Computed values

r2SCAN+D3(BJ) gives CuPt-ordered InGaSb2 a bulk modulus B of 49 GPa.
r2SCAN meta-GGA gives Sc3AlN (scandium aluminum nitride) (space group Pm-3m) (cell parameters taken from Sc3InN) a bulk modulus B of 100 GPa.